Computed values

DFT (r2SCAN) predicts that SmBi(AsO₄)₂ [I-4, no. 82] has an electronic part of the relative permittivity (ε_el) of 4.33, a frequency of the lowest-lying optical mode of 93 1/cm, a max. Gamma-point phonon frequency (incl. LO/TO splitting) of 877 1/cm and a negative-permittivity bandwidth in the 770–1250 cm⁻¹ range of 64 1/cm.
DFT (r2SCAN) predicts that PbGeBr₂Cl₂ [Pm, no. 6] has an electronic part of the relative permittivity (ε_el) of 4.17.
DFT (r2SCAN) gives TiSnO4 [Cmmm] an electronic part of the relative permittivity (ε_el) of 5.30, a lowest optical phonon frequency at Γ of -100 1/cm and a max. Gamma-point phonon frequency (incl. LO/TO splitting) of 784 1/cm.
DFT (r2SCAN) predicts that Rb₇CaLu₆F₂₇ [Immm, no. 71] has an electronic part of the relative permittivity (ε_el) of 1.97, a lowest optical phonon frequency at Γ of 15 1/cm and a max. Gamma-point phonon frequency (incl. LO/TO splitting) of 545 1/cm.